First-principles data

Compound & Theory & Remark & Result \\
\hline
4H-SiC, doped with 10^20.65 cm⁻³ Al, grown at 2200 °C with anion share 1 and 10^0 bar of hydrogen & our DFT code (r²SCAN) & hydrogen from H2 or its compound with the anion, whichever gives it the lower chemical potential & log10 of the p-type carrier density in 1/cm³ 20.65; decimal logarithm of the solubility in atoms per cubic centimetre 20.65; dopant supersaturation -0.00198 eV \\
SnO grown in a hydrogen ambient (10^−2.5 bar, 295 °C, anion share 1) with Na at a doping level of 10^18.85 cm⁻³ and given a post-growth anneal at 275 °C & our DFT code (r²SCAN) & hydrogen from H2 or its compound with the anion, whichever gives it the lower chemical potential & log10 of the p-type carrier density in 1/cm³ 19.38; dopant supersaturation -0.0363 eV \\
boron-doped diamond (C) with [B] = 10^19 cm⁻³ grown at 1700 °C & VASP (PBEsol) & - & log10 of the p-type carrier density in 1/cm³ 17.73; dopant supersaturation -1.09 eV \\
Ge:Ga ([Ga] = 10^19.9 cm⁻³) grown at 575 °C & our DFT code (r²SCAN) & - & log10 of the p-type carrier density in 1/cm³ 19.90; dopant supersaturation -0.512 eV \\
ZnTe grown at 1000 °C (anion share 0.95) with Li at a doping level of 10^18.3 cm⁻³ & VASP (PBEsol) & - & log10 of the p-type carrier density in 1/cm³ 19.45; acceptor level measured from the valence-band edge 0.0447 eV; dopant supersaturation -0.834 eV \\
GaSb grown at 700 °C (anion share 1) with Zn at a doping level of 10^20.53 cm⁻³ & VASP (PBEsol with hybrid band edges) & - & log10 of the p-type carrier density in 1/cm³ 20.49; acceptor level measured from the valence-band edge 0.0107 eV; dopant supersaturation 0.00571 eV \\
WS$_2$–12% WSe$_2$ solid solution with 10^20.6 cm⁻³ Nb doping, grown at 1000 °C (anion share 0.75) & our DFT code (r²SCAN) & - & log10 of the p-type carrier density in 1/cm³ 20.60; acceptor level measured from the valence-band edge 0.106 eV; dopant supersaturation -0.153 eV \\
MoS$_2$ grown at 600 °C (anion share 0.1) with Nb at a doping level of 10^19.8 cm⁻³ & VASP (PBEsol with hybrid band edges) & - & log10 of the p-type carrier density in 1/cm³ 18.65; acceptor level measured from the valence-band edge 0.177 eV; dopant supersaturation 0.143 eV \\
CuGaS$_2$ doped to 10^15 cm⁻³ with zinc and prepared at a growth temperature of 950 °C, a copper share of 1 and an anion share of 1 & VASP (PBEsol with hybrid band edges) & - & log10 of the p-type carrier density in 1/cm³ 18.33; compensating charge density (log10 of the value in cm⁻³) 19.54; dopant supersaturation -1.62 eV \\
GaSe grown at 550 °C (anion share 1) with Cd at a doping level of 10^16.9 cm⁻³ & our DFT code (r²SCAN) & - & log10 of the p-type carrier density in 1/cm³ 16.67; decimal logarithm of the solubility in atoms per cubic centimetre 16.46; dopant supersaturation 0.137 eV \\
SnSe grown at 300 °C (anion share 1) with Na at a doping level of 10^18.65 cm⁻³ & our DFT code (r²SCAN) & - & log10 of the p-type carrier density in 1/cm³ 19.39; decimal logarithm of the solubility in atoms per cubic centimetre 19.93; dopant supersaturation -0.233 eV \\
Si:Ga ([Ga] = 10^19.3 cm⁻³) grown at 1200 °C & VASP (PBEsol with hybrid band edges) & - & log10 of the p-type carrier density in 1/cm³ 19.30; compensating charge density (log10 of the value in cm⁻³) 14.18; dopant supersaturation -0.372 eV \\